Task: estimate the DFT-r2SCAN result for an O self-interstitial in monoclinic IGZO (space group #10) (Ga and Zn arranged in rows, defect of C1 symmetry in the -2 charge state) (remark: the defect has a further local mode, which wasn't calculated; may depend on the cell's size and k-points).
Answer: oxygen–gallium bond distance in the defect center 1.869 Å and total spin moment m_spin 0 μ_B

Task: estimate the r2SCAN+rVV10 result for a surface O atom (bonded to Ga, and to Si of the adsorbate; accepting 2 H bonds from O; 0.5 Å below the adsorbate-free surface's top heavy atom) beside the adsorbed product of the step O-H* + SiMe3(NMe2) → O-SiMe3* + HNMe2 on (010) β-Ga2O3 hydroxylated to 5.8 bridging and 5.8 terminal OH/nm² (adsorbed at a surface density of 0.73 × 10¹⁴ per cm²) (remark: the product may have lower forms).
Answer: d_O-Ga 1.88 Å, O–Si(ads) bond length 1.66 Å and minimum H-to-acceptor distance in H-bonds accepted from oxygen donors 1.84 Å